DFT results

According to r2SCAN meta-GGA, Sb substituting for Sn in Pb4SnS4Se [C2] (1 in 5) (remark: doubtful: the cells may differ in a second way, such as a distortion that only some of them made, so their differences needn't come from the stated change) has a substitution energy of 0.97 eV.
According to TPSS, S substituting for Se (site 2 of 2) in ordered PbSe₀.₅Te₀.₅ [P2/m, #10] (1 in 6) (remark: doubtful: it includes the strain energy of another functional's geometry) has a substitution energy of 0.23 eV.
According to DFT (PBEsol), As substituting for N in TiYNO₂ [I2₁2₁2₁, #24] (1 in 8) has a substitution energy of 4.50 eV.
According to r2SCAN meta-GGA, Ni substituting for Ru in Pd₃RuSc₄ [P4/mmm, #123] (1 in 4) has a substitution energy of 0.67 eV.
According to BEEF-vdW, Cu substituting for Ir in AlCoIrTi [F-43m, #216] (1 in 8) (remark: doubtful: it includes the strain energy of another functional's geometry) has a substitution energy of 1.80 eV.
At the DFT-LDA level, Al substituting for Cd in Mg2CdZnSe4 [P3m1] (1 in 4) (remark: doubtful: it includes the strain energy of another functional's geometry) shows a substitution energy of 0.29 eV.
At the BEEF-vdW level, Cu substituting for Au in Sc3NiAu2 [P4/mmm] (1 in 8) (remark: doubtful: it includes the strain energy of another functional's geometry) shows a substitution energy of 0.92 eV.
At the r2SCAN meta-GGA level, Au substituting for Cu (site 3 of 3) in AgCu3Zn4 [P4/mmm] (1 in 12) shows a substitution energy of -0.14 eV.
At the rev-vdW-DF2 level, I substituting for Te in SnCdCu₂Se₂Te₂ [Fmm2, #42] (1 in 8) (remark: doubtful: it includes the strain energy of another functional's geometry) shows a substitution energy of -0.22 eV.
According to HSE06 hybrid DFT, Ga substituting for Si in Sn₃Zr₅Si [P6₃/mcm, #193] (1 in 4) has a substitution energy of 0.51 eV.
At the r2SCAN+SOC level, As substituting for Sn in SnMgCa [P4/nmm, #129] (1 in 8) (remark: doubtful: it includes the strain energy of another functional's geometry) shows a substitution energy of -0.49 eV.
At the optB88-vdW level, Cu substituting for Mn in Fe₃MnN₄ [I-42m, #121] (1 in 4) (remark: doubtful: it includes the strain energy of another functional's geometry) shows a substitution energy of 1.72 eV.